1. C2H2 adsorbed on Ru(0001): optB88-vdW//rev-vdW-DF2 (remark: the same calculation in rev-vdW-DF2 missed its lab check) chemisorption or physisorption energy (negative if bound) -3.00 eV, ΔE_form (ref. CH4(g) and H2(g)) 1.43 eV
2. zinc oxide (ZnO), N at the O position, μ_tot(q = 0) = 1 μB, μ_tot(q = -1) = 0 μB: HISS (remark: this level is far from its measurements; such values missed their lab check) Eem for electron capture at q = 0 (vertical, if radiative) 0.47 eV, vertical excitation energy from the defect level to the CBM, initial charge state -1 2.31 eV, vertical emission energy for radiative hole capture at charge state -1 1.15 eV, E_opt (vertical), hole photoionization to the valence band from charge 0 2.99 eV
3. Cu(111) (clean surface), Cl atom (bonded to Si; one of 2 alike) of intact adsorbed SiCl2, 1.14 nm⁻² coverage: RPBE ΔSCF on r²SCAN+rVV10 geometries (remark: its lab check passed, but had no case like this; at best metastable, as a reacted form is lower) Cl 2p3/2 core-level binding energy relative to EF (calibrated against one experimental peak) 198.87 eV
4. Nb (Im-3m), free-standing 0.94 nm thick (110) film, 4 atomic layers, 300 K, current along [001]: PBEsol + non-self-consistent spin-orbit coupling on rescaled r²SCAN geometries (remark: not checked against measurements) width-normalized ballistic conductance 20.2 G₀/nm, ballistic conductance per unit area 1.69 ×10¹⁵ S/m², bulk-normalized ballistic conductance per area 0.855, relative conductivity σ/σ_bulk (constant-τ approximation, same τ for both) 0.796
5. the gas-phase dissociation SnH3Ph → SnH2Ph + H: PBE0-D3(BJ)//ωB97X-D3(BJ) (remark: not checked against measurements) bond strength (BDE, 0 K) 3.05 eV
6. layered hexagonal Ga0.75Sc0.25N alloyed with Y (12.5% of the cation sublattice), flat layers imposed, cell and ions relaxed to zero stress, single Ga30Sc12Y6N48 SQS cell: r²SCAN+rVV10 (remark: not checked against measurements) lattice parameter a 3.499 Å, lattice parameter c 4.631 Å
7. 4H-silicon carbide (P6_3mc, hexagonal), Cu at the Si position, hexagonal Si site, spin moment 3 μB in charge state 0 and 2 μB in charge state -1: HISS (remark: such values missed their lab check) Eem for electron capture at q = 0 (vertical, if radiative) 1.86 eV, vertical excitation energy from the defect level to the CBM, initial charge state -1 2.46 eV, vertical emission energy for radiative hole capture at charge state -1 1.22 eV, E_opt (vertical), hole photoionization to the valence band from charge 0 1.82 eV
8. amorphous ternary oxide containing indium and gallium in a mole ratio of 2 to 1, Ga atom (bonded to 4 O; 3.54 Å from the defect) at an O vacancy (charge +2; the missing O was bonded to 3 In and 1 Ga; nearest metals Ga at 2.1 Å, In at 2.4 Å, In at 2.6 Å, Ga at 3.2 Å and In at 3.3 Å): r2SCAN meta-GGA (remark: not checked against measurements; a learned potential made the glass; without the cell's charged background, about 0.2 eV higher per unit of positive charge; with the core hole its sign may differ) initial-state Ga 1s core-level binding energy shift relative to the Ga average in the defect-free film 0.41 eV, Ga 1s binding energy shift without final-state effects, relative to the same atom in the absence of the defect 0.32 eV
9. gold (Au) (Fm-3m, cubic), cleavage along a (111) plane doped with Sn at Au sites, 3.39 Sn atoms/nm² (1 per 4 primitive surface cells), charge-neutral supercell, cleaved between atomic layers 2.38 Å apart: RPBE on rescaled r²SCAN geometries (remark: not checked against measurements) W_sep(with Sn) − W_sep(pure) per Sn atom for rigid cleavage -0.54 eV, peak cohesive stress in unrelaxed cleavage, approximated by the stress at r2SCAN's peak-stress opening 7.28 GPa, relative change in cohesive strength vs. the pure crystal (estimated at the r2SCAN peak-stress separation) -25.4 %
10. *AlH3I + *TiI3 → *TiHI3 + *AlH2I on Al-terminated Al3Ti(110): harmonic transition-state theory on rev-vdW-DF2 (remark: this method missed its lab check on barriers) 200 °C forward rate constant per site at unit coverages, log10(k/s⁻¹) 10.3, 300 °C forward rate constant per site at unit coverages, log10(k/s⁻¹) 10.7, 400 °C forward rate constant per site at unit coverages, log10(k/s⁻¹) 11.0, log10 of the reverse reaction rate per site in s⁻¹ at unit coverages and 300 °C 8.3
11. Si(100)-(2×1) with Cl-Si-Si-Cl dimers versus OH-terminated amorphous SiO2 (4.1 groups/nm²), initial uptake of SiH3Cl with no inhibitor, at 10 Pa precursor: transition-state theory on rev-vdW-DF2//r²SCAN+rVV10 (no better than guessing on published processes) (remark: this method missed its lab check on sticking probabilities; first steps on ideal surfaces, not a film's selectivity; one patch of a glass that a learned potential made; the limits are for a further step that takes 1 s or no time; the slab has a lower form; this approach missed its lab check on selectivity) log10 relative uptake rate (Cl-terminated Si vs. SiO2, 400 °C, lower limit) -20.6, log10 relative uptake rate (Cl-terminated Si vs. SiO2, 500 °C, lower limit) -19.7, log10 relative uptake rate (Cl-terminated Si vs. SiO2, 600 °C, lower limit) -19.0, upper-bound log10 relative uptake rate on Cl-passivated Si with respect to SiO2 at 400 °C -5.0, upper-bound log10 relative uptake rate on Cl-passivated Si with respect to SiO2 at 500 °C -4.3, upper-bound log10 relative uptake rate on Cl-passivated Si with respect to SiO2 at 600 °C -3.8
12. wurtzite AlN with Gd on 33.3% of the cation sites, (0001) film at 0% biaxial strain, one quasi-random Al32Gd16N48 cell, uniform polarization reversal through the layered hexagonal structure: HSE06 on r²SCAN+rVV10 geometries (remark: 4f levels left out) theoretical band-gap energy (at the transition state) 2.64 eV
13. low quartz (silica), Hg at the Si position, μ_tot(q = +1) = 1 μB, μ_tot(q = 0) = 0 μB: DD-r²SCAN (remark: it has rearranged away from the named sites; the same atoms are lower as another defect) offset ΔQ of the potential energy curve minima for charge states +1 and 0 3.79 amu^½ Å, peak atomic displacement for the +1/0 charge-state pair 0.24 Å
14. beta-silicon nitride, O interstitial next to the O interstitial, charge -1, spin 1/2, about C1 symmetry, nucleus: Si with 4 N at 1.72 to 1.75 Å, 2.65 Å from the atom with the most spin: HSE06 hybrid DFT net spin within the atom's Voronoi cell 0.017 electrons, s-projected spin magnetization within the atom's PAW sphere 0.006 electrons, net p-electron spin within the atom's projector augmented-wave sphere 0.011 electrons, d contribution to the site's PAW-sphere spin magnetisation 0.003 electrons
15. organosilicate glass (SiCOH) with one methyl group to each Si (modelled as Si22C22O33H66), one CH4 molecule, at one cell's bottleneck, centred 1.79 Å from the nearest atom of the undisturbed glass, closest contact H to O 2.25 Å, at the transition state: r²SCAN+rVV10 (remark: the glass is a bond-switching model; one of the path's saddles is unconfirmed, so the barrier may be too low; a lower path may be missing) harmonic wavenumber ν̃ of the highest-frequency guest mode in a rigid glass matrix 3190 1/cm, 2nd highest guest harmonic frequency in the frozen-host approximation 3180 1/cm, harmonic vibrational frequency of the guest's 3rd highest mode with the glass atoms frozen 3160 1/cm, 4th highest harmonic eigenfrequency of the guest with the glass immobilised 3040 1/cm, 5th highest harmonic eigenfrequency of the guest with the glass immobilised 1550 1/cm, 6th highest harmonic eigenfrequency of the guest with the glass immobilised 1550 1/cm
16. Σ67(972)[-111] symmetric tilt grain boundary of fcc Ir: RPBE (remark: the same calculation in r2SCAN missed its lab check) grain-boundary energy, γGB 1.749 J m⁻²
17. isolated neutral C–Tc diatomic system, state: lowest found, energy reference: free atoms: scalar-relativistic MP2 (remark: not checked against measurements) interaction energy at a separation of 1 Å 27.93 eV, interaction energy at a separation of 1.1 Å 12.57 eV, interaction energy at a separation of 1.2 Å 3.652 eV, interaction energy at a separation of 1.3 Å -1.544 eV, interaction energy at a separation of 1.4 Å -4.479 eV
18. N atom adsorbed on Rh(111) at a N precoverage of 6.0 nm⁻², periodic surface cell of 1.01 square nanometres: optB88-vdW//rev-vdW-DF2 (remark: the same calculation in rev-vdW-DF2 missed its lab check on clean surfaces; the layer rearranges into a lower form than its reference) ΔE_form (ref. NH3(g) and H2(g)) 1.16 eV, change in adsorption energy relative to the clean surface (positive = weaker binding) 0.79 eV
19. Ta(NH2)(HF)F2 on N-terminated ε-TaN(10-11): RPBE//rev-vdW-DF2 (remark: the same calculation in rev-vdW-DF2 missed its lab check; some starts fell apart, so it may be short-lived) reaction energy to form it from solid tantalum and gaseous HF, NH3 and H2 -3.86 eV
20. carbon (C) (Fd-3m, cubic), substitutional O next to substitutional Sn, charge 0, atom: C with 3 C at 1.49 to 1.56 Å and 1 Sn at 2.24 Å, 2.2 Å from the defect: PBEsol ΔSCF on r²SCAN geometries (remark: such values missed their lab check) C 1s core-electron binding energy shift (ΔCEBE) relative to the pristine lattice -2.26 eV
21. 2H-tungsten diselenide (P6_3/mmc, hexagonal), F at the Se position: r²SCAN+rVV10 with HSE06 band edges (remark: such peaks were too low in GaN; this method missed its lab check on levels) emission peak energy for radiative hole capture in charge state 0 0.43 eV
22. amorphous ternary oxide containing gallium and zinc in a mole ratio of 2 to 1, Ga atom (with a share of the trapped electrons; neighbours O at 1.87, 1.87 and 1.98 Å; nearest metal Ga at 2.60 Å; 1.51 Å from the defect) at an O vacancy (charge 0; the missing O was bonded to 2 Ga and 1 Zn; nearest metals Ga at 1.5 Å, Ga at 1.7 Å, Zn at 2.2 Å, Ga at 3.2 Å and Ga at 3.3 Å): r²SCAN ΔSCF (remark: not checked against measurements; a learned potential made the glass) Ga 2p core-level binding energy shift relative to the Ga average in the defect-free film -0.36 eV
23. amorphous In-Zn oxide (In:Zn = 5:1), Zn atom (bonded to 5 O at 1.98 to 2.24 Å), defect-free, quenched sample 1: HSE06 on r²SCAN geometries (remark: such values missed their lab check; a learned potential made the glass) nuclear quadrupole coupling constant C_Q of ⁶⁷Zn -19.0 MHz
24. In-Ga-Zn oxide (amorphous, 2:1:2 metal atomic ratio), O atom (bonded to 3 In and 1 Ga; 2.88 Å from the defect) at an O vacancy holding one H (charge +1; as H on metal; the missing O was bonded to 2 In, 1 Ga and 1 Zn; nearest metals Zn at 1.9 Å, In at 2.2 Å, Ga at 2.4 Å, In at 2.6 Å and Zn at 3.1 Å): HSE06 on r²SCAN geometries (remark: such values missed their lab check; a learned potential made the glass) ¹⁷O QCC (C_Q) -1.15 MHz
25. Ge(100)-(2×1) with coadsorbed OH and H (one pair per dimer, all OH along one edge of the dimer row), band of the symmetric C-H stretch of CH3 bonded to N (mixed with the C-H stretch of CH2 bonded to C and N; 3 modes per cell) at the reacting site after the step O-H* + Hf(NEtMe)4 → O-Hf(NEtMe)3* + HNEtMe, slab model with a cell area of 1.3 nm²: DFT (PBEsol) (remark: the product may have lower forms) ⟨d⟩ of the stretching bonds 1.112 Å
26. a-Al2O3 (7.2 OH/nm²), reaction O-H* + Mo(PhEt)2 → O-Mo(PhEt)(PhEt·H)* (Mo(PhEt)2 = bis(ethylbenzene)molybdenum) at a full inhibitor layer of ethanol (bound by EtOH + OH* → C2H5O* + H2O; 5.4 per nm²), 10 Pa gas pressure, 1.11 nm² cell: transition-state theory on r²SCAN+rVV10 (remark: not checked against measurements; a spectator ligand has slipped on or left its metal; crowded by its periodic images; from a constrained structure, not a true saddle; one patch of a glass that a learned potential made; the product can fall back, so it assumes a further step that takes 1 s; the slab has a lower form; with estimated vibrations) log10 of net reaction events per site per second at 150 °C, disregarding competing reactions -47.1, log10 of net reaction events per site per second at 250 °C, disregarding competing reactions -41.2, log10 of net reaction events per site per second at 350 °C, disregarding competing reactions -37.2
27. InGaZnO4 quenched into the amorphous state at 3 K ps⁻¹, Ga atom (bonded to 5 O at 1.88 to 2.08 Å), sample 1, generated by quenching, no defect introduced: HSE06 on r²SCAN geometries (remark: such values missed their lab check; a learned potential made the glass) ⁷¹Ga quadrupole coupling constant (C_Q) -9.2 MHz
28. the gas-phase dissociation MoHF3 → MoF3 + H: ωB97M-V//ωB97X-D3(BJ) (remark: not checked against measurements) bond strength (BDE, 0 K) 2.44 eV
29. substitutional F at the O site in a-InGaZnO with In:Ga:Zn = 1:3:6, oxygen site, original nearest neighbors: Ga 1.83 Å, Zn 2.04 Å, In 2.13 Å: HSE06 (relaxed in HSE06) (remark: a learned potential made the glass; not checked against measurements; one site in one model) (1+/1−) thermodynamic transition level below the conduction band edge -0.39 eV
30. bulk Ge (Fd-3m) containing C_Ge defects at a site fraction of 1.85% (8.1×10²⁰ cm⁻³), periodic charge-neutral doping, pristine r2SCAN lattice constants, SOC not included, using the L-valley conduction band edge: r2SCAN meta-GGA (remark: not checked against measurements; the doped cell is a semimetal) VBM shift upon doping, with host-core alignment -0.019 eV, fraction of spectral weight preserved at the valence band edge 97 %, C contribution to the valence band maximum 1.2 %, change in CBM energy due to doping, with the host atom cores as reference -0.230 eV, CBM spectral weight 72 %, CBM weight on C 6.5 %
31. orthorhombic Pca2₁ HfO2 with Zr on 50% of cation sites, the dopants ordered in consecutive neighbouring cation planes perpendicular to the polar phase's a axis, no applied stress, Hf16Zr16O64 supercell, polarization reversed uniformly by way of the tetragonal phase: r2SCAN meta-GGA (remark: not checked against measurements) transition-state energy for polarization switching, relative to the initial polar state 60.4 meV per formula unit, energy difference between the reversed and initial states at fixed dopant positions 0.0 meV per formula unit, spontaneous polarization Ps (half the switched charge along c) 52.1 μC cm⁻²
32. complex of substitutional magnesium on the titanium site and one oxygen vacancy at a (100) 180° domain wall in tetragonal PbTiO3, a and b fixed to the SrTiO3 lattice, charge state 0, defect pair at (0.5, 0.5, 0.5) and (0.5, 0.5, 0) in the nonpolar parent cell, wall area 65 Å² per pair, wall kept planar during motion: PBEsol on r²SCAN+rVV10 geometries (remark: not checked against measurements; the defect partly reverses its neighbours) Ea for the wall step through the defect, easier direction 0.173 eV, Ea for the wall step through the defect, harder direction 0.184 eV, ΔE_barrier for the DW to pass the defect, overall, easier direction 0.421 eV, overall migration barrier of the domain wall past the defect in the harder direction 0.589 eV